Calculated properties

[r2SCAN ΔSCF on HSE06 geometries] pseudomorphic Si0.5Ge0.5/Si(001), Ge atom (bonded to 2 Si at 2.40 Å and 2 Ge at 2.43 to 2.44 Å; 3.9 Å from the defect's centre; 4.9 Å into the Si0.5Ge0.5 from the interface) at a Si vacancy (charge 0; 2.1 Å into the Si0.5Ge0.5 from the interface) in a stack (remark: atoms' shifts narrowly missed their lab check; one small model of the interface): core-level Ge 2p binding-energy shift (relative to the same atom without the defect) = -0.12 eV
[r2SCAN] amorphous indium gallium zinc oxide with an atomic ratio of In:Ga:Zn = 10:1:1, In atom (bonded to 5 O; 3.54 Å from the defect) at an O vacancy (charge +2; the missing O was bonded to 2 In and 1 Zn; nearest metals Zn at 1.9 Å, In at 2.2 Å, In at 2.3 Å, In at 3.2 Å and In at 3.5 Å) (remark: such values missed their lab check, which had only other elements; a learned potential made the glass): quadrupole coupling C_Q of ¹¹⁵In = -172 MHz, field-gradient asymmetry η = 0.26
[HSE06] HfSiO4 in I41/amd, B on Si's site next to Y on Hf's site, charge -1, spin 1/2, about Cs symmetry, nucleus: O with 1 B at 1.49 Å and 2 Hf at 2.21 to 2.45 Å, 2.04 Å from the atom with the most spin: isotropic ¹⁷O hyperfine coupling a = -63.2 MHz, axial ¹⁷O hyperfine coupling b (A∥ = a + 2b) = -77.4 MHz, net spin on the atom (in its Voronoi cell) = 0.477 electrons, net s spin on the atom (in its PAW sphere) = 0.011 electrons, net p spin on the atom (in its PAW sphere) = 0.404 electrons
[r2SCAN] a-Ga-Zn-O (cation ratio Ga:Zn = 1:5), O atom (bonded to 4 Zn; 3.33 Å from the defect) at an O vacancy holding one H (charge -1; as H on metal; the missing O was bonded to 4 Zn; nearest metals Zn at 1.6 Å, Zn at 1.8 Å, Zn at 1.8 Å, Zn at 2.5 Å and Zn at 3.4 Å) (remark: not checked against measurements; a learned potential made the glass; metals trap two of the electrons, and in HSE06 such forms are almost never as stable as charge +1; without the cell's charged background, about 0.2 eV higher per unit of positive charge; with the core hole its sign may differ): initial-state O 1s binding-energy shift (relative to its element's mean in the defect-free film) = -0.09 eV, initial-state O 1s binding-energy shift (relative to the same atom without the defect) = 0.09 eV
[r2SCAN+rVV10] α-cristobalite SiO2(101) surface with 4.9 single silanol groups/nm², reaction O-H* + GeCl4 + H2O → O-GeCl3* + HCl + H2O (first ligand exchange), 1.63 nm² supercell: zero-point correction to the activation barrier (from the adsorbed state) = -0.08 eV, zero-point correction to the transition-state energy (relative to the separated reactants) = 0.04 eV, zero-point correction to the co-adsorption energy of both molecules before reaction = 0.13 eV, zero-point correction to the reaction energy (from the separated reactants to the separated products) = -0.11 eV
[PBEsol] hydroxylated (-111)-oriented monoclinic HfO2 surface with 2.3 × 10¹⁴ terminal and 2.3 × 10¹⁴ bridging OH per cm², band of the antisymmetric Hf-O stretch of O bonded to three Hf and Mo (mixed with the Hf-O stretch of O bonded to Hf and Mo; Mo-O stretch of O bonded to three Hf and Mo; one mode per cell) at the reacting site before the step O-MoO2Cl* + H2O → O-MoO2(OH)* + HCl (earlier: MoO2Cl2 binds at O-H and loses Cl as HCl), cell area 1.3 nm² (remark: such values missed their lab check in r2SCAN+rVV10; less sure, as it couples to atoms that were held): harmonic wavenumber = 523 cm-1
[r2SCAN ΔSCF on r2SCAN+rVV10 geometries] H–Si(110) (one Si–H bond per top-layer atom), O atom (in HO4Ru; bonded to Ru, and to Si of the surface; O-Ru 2.05 Å, O-surface Si 1.61 Å; one of 2 alike) of reacted RuO4 (split into HO3Ru (with H from the slab, on Si) and O (on Si)), 0.80 nm⁻² coverage (remark: not checked against measurements; other products may be lower): core-level O 1s binding-energy shift (relative to O bonded to Ru in gaseous RuO4) = -5.31 eV, initial-state part of the O 1s shift (relative to O bonded to Ru in gaseous RuO4) = -3.26 eV, final-state (screening) part of the O 1s shift (relative to O bonded to Ru in gaseous RuO4) = -2.05 eV
[LAK on r2SCAN geometries] amorphous indium gallium zinc oxide with an atomic ratio of In:Ga:Zn = 3:2:1, In atom (bonded to 5 O; 3.14 Å from the defect) at interstitial H (charge +1; as a hydroxyl; nearest metals Ga at 2.5 Å, In at 2.7 Å, Zn at 2.8 Å, Ga at 3.1 Å and In at 3.1 Å) (remark: such values missed their lab check, which had only other elements; a learned potential made the glass; includes a lasting rearrangement of the glass): quadrupole coupling C_Q of ¹¹⁵In = 264 MHz
[ωB97M-V/C-PCM//B3LYP-D4] aqueous Si-Ge scission with HF2⁻ as the etching species (SiH2(GeH3)-GeH3 cluster for SiGe), 4 additional explicit water molecules, 1 M etchant, associative mechanism (remark: this method missed its lab check): Gibbs energy of the reactant complex relative to the separated reactants (25 °C) = 41.8 kJ/mol, Gibbs energy of the first transition state relative to the separated reactants (Si-F forms and 2 H transfers, 25 °C) = 68.1 kJ/mol, Gibbs energy of the first intermediate relative to the separated reactants (adduct, 25 °C) = 47.9 kJ/mol, Gibbs energy of the second intermediate relative to the separated reactants (with the bond broken and a new group on the center, 25 °C) = 75.5 kJ/mol, Gibbs energy of the third transition state relative to the separated reactants (Si-F forms and 2 H transfers, 25 °C) = 83.2 kJ/mol, Gibbs energy of the third intermediate relative to the separated reactants (with the bond broken and a new group on the center, 25 °C) = 67.5 kJ/mol
[CCSD(T)//ωB97X-D3(BJ)] dissociative ionization of gaseous TaCl5(PH3) to TaCl5⁺ + PH3 + 2e⁻ by electron impact (remark: not checked against measurements): thermochemical threshold energy at 0 K = 10.97 eV
[rev-vdW-DF2] splitting of surface-bound Si3H8 into surface-bound SiH3SiH2SiH2 and H on the Ni/Si-terminated (111) face of NiSi already carrying 6.9 adsorbed chlorine atoms per square nanometer, surface cell area 1.16 nm² (remark: this method missed its lab check on clean surfaces' barriers; the layer rearranges into a higher form than its reference, and a lower one may exist): reverse activation barrier from the separately adsorbed products = 0.45 eV
[r2SCAN+rVV10] clean InP(110) surface, reaction In(CH3)3(g) → In(CH3)2* + CH3* (dissociative adsorption; In(CH3)2 goes to the P atom and CH3 to the In atom) at two top atoms that face each other across a trough (bare In and bare P), 1.47 nm² supercell (remark: the saddle covers only a later part of the step; the saddle may be that of another motion; charges from the smooth valence density): total Bader charge of the atoms that came from the gas (at the transition state) = 0.07 e